First-principles data

SevenNet-l3i5 (machine-learned potential) gives B₄CaNb (P6/mmm) an atomic volume of 10.6 Å³/atom.

r2SCAN predicts that an Ag_Au center in Au₂In₃ (P3̄m1) (Ag doping level: 8.33%) (remark: doubtful) has a density of states N(E) averaged over approximately E_F ± 0.4 eV of 0.371 states/eV per atom.

SCAN predicts that a (112̄0) slab of AsBaO₆V (P312) (5.0 Å thick layer) (remark: doubtful: it includes the strain energy of another functional's geometry) has a surface energy of 0.34 J/m^2.

PBEsol predicts that a neutral Zr_Ga center in AlGaZr (Pnma) (24-atom simulation cell) has a density of states N(E) averaged over approximately E_F ± 0.4 eV of 0.456 states/eV per atom.

MACE-MPA-0 (machine-learned potential) predicts that a neutral Se vacancy (site 3 of 6) in β-KP2SbSe6 (P21) (40-atom cell, from the pure elements) has an E_form of 0.74 eV.

r2SCAN gives CdO₂Rb₂ (Pbcn) an atomic volume of 21.3 Å³/atom.

r2SCAN+SOC predicts that a neutral Te vacancy (6-fold site) in a sheet of ScTe3 (32-atom cell) has a density of states N(E) averaged over approximately E_F ± 0.4 eV of 0.257 states/eV per atom.

PBEsol gives the (11-20) surface of Ag6Al (R-3) (11.3 Å film) a vacuum work function of 4.31 eV.

HSE06 gives a (001) slab of AgBaSn (P2₁3) (7.3 Å thick layer) a computed energy band gap of 0.33 eV.

PBEsol gives a (010) slab of Mg₃Se₂Te (Cc) (13.0 Å thick layer) a surface energy of 0.42 J/m^2.

TM gives a Sb_Ge center in GeNiZr₄ (I422) (1 in every 4 substituted) (remark: doubtful: it includes the strain energy of another functional's geometry) an energy of substitution of 0.37 eV.

DD-PBE0+SOC gives a Cd_Hg center in CHgN₂ (P2₁/c) (1 in every 8 substituted) a computed max. energy gap near E_F of 3.541 eV and a computed occupied-unoccupied gap of 3.541 eV.

r2SCAN predicts that CaMg₆Y₂ (P6/mmm) has a formation energy from the elements of -0.06 eV/atom.

r2SCAN gives a (010) slab of orthorhombic CoSe₂ (17.2 Å thick layer) an average nearest-neighbour interatomic distance of 2.336 angstrom, a z_max − z_min of the slab's atomic positions of 16.18 angstrom and a smallest interatomic separation of 2.235 angstrom.

PBEsol gives an In_Zn center (site 2 of 3) in AlSn₃Sr₂Zn₄ (C222) (1 in every 12 substituted) a density of states N(E) averaged over approximately E_F ± 0.4 eV of 0.246 states/eV per atom.

PBEsol gives a Be_Al center (next to 2 N) in Al₂As₃Ga₃N₂ (Cm) (1 in every 8 substituted) a unit-cell parameter a of 19.01 angstrom, a b of 3.563 angstrom, a unit-cell edge length c of 5.174 angstrom, an average nearest-neighbor distance at the 2-coordinate dopant site of 1.912 angstrom and a ΔV/V (per-atom volumes) of -1.531 %.

mTASK gives CLiNaO₃ (P6₃/mmc) (remark: doubtful) an average electron effective mass of 2.22 m_0.

r2SCAN predicts that a neutral Bᵢ center in AgBaZn₂ (R3̄m) (32-atom simulation cell) has a displacement d_max of the most displaced host atom of 1.102 angstrom.

r2SCAN gives a Sr_La center (12-fold site) in LaMgSn₂ (I4̄2m) (1 in every 8 substituted) an energy of substitution of 0.84 eV.

PET-MAD-S 1.6 (machine-learned potential) gives the (100) surface of BaHAt (P4/nmm) (11.8 Å film) a surface energy of 0.35 J/m^2.

HSE06 predicts that an I_Se center in FSeY (P6₃/mmc) (1 in every 8 substituted) (remark: doubtful: differences from other cells or methods may come from unequal k-meshes, smearings or other settings) has a computed max. energy gap near E_F of 2.614 eV.

r2SCAN predicts that a Ga_Al center (4-fold site) in Al₂Ca₂O₅ (Fmmm) (1 in every 8 substituted) has a unit-cell parameter a of 7.450 angstrom, a b of 7.605 angstrom, a unit-cell edge length c of 14.52 angstrom, an average nearest-neighbor distance at the 4-coordinate dopant site of 1.860 angstrom and a ΔV/V (per-atom volumes) of 0.485 %.

r2SCAN+SOC gives a (100) slab of Br₃ClCs₂Hg (Immm) (13.6 Å thick layer) (remark: doubtful: it includes the strain energy of another functional's geometry) a surface energy of 0.15 J/m^2.

HSE06+D3(BJ) predicts that dehydroxylated pyrophyllite (Al2Si4O11) (P-1) has a computed energy band gap of 6.12 eV.

PBEsol gives RuSSb (P2₁) an atomic volume of 18.1 Å³/atom.

r2SCAN+SOC predicts that AlNb2C (Cm) has a computed energy band gap of 0.00 eV. Experimentally, AlNb2C (MAX phase, P63/mmc) has a band gap of 0 eV (a metal, no gap).

LDA predicts that a (101̄0) slab of Bi₂La₆Zn (P6̄2m) (22.4 Å thick layer) (remark: doubtful: it includes the strain energy of another functional's geometry) has a surface energy of 0.91 J/m^2.

r2SCAN predicts that the (110) surface of FeRh2In (Fm-3m) (6.5 Å film) has a total magnetic moment per atom of 1.14 Bohr magnetons per atom.

r2SCAN+D3(BJ) gives a (100) slab of AsAuO₄ (I4̄) (9.0 Å thick layer) an E_vac − E_CBM of 6.23 eV.

r2SCAN predicts that a (101̄1) slab of Cr₆Ge₆Zr (P6/mmm) (3.8 Å thick layer) has a surface energy of 1.54 J/m^2.

N12 gives a (100) slab of Ag₅BaZn₂ (Immm) (10.4 Å thick layer) (remark: doubtful: it includes the strain energy of another functional's geometry) a surface energy of 0.63 J/m^2.

r2SCAN+rVV10 gives the (10-10) surface of MgScNi (P-62m) (6.1 Å film) a density of states N(E) averaged over approximately E_F ± 0.2 eV of 0.820 states/eV per atom.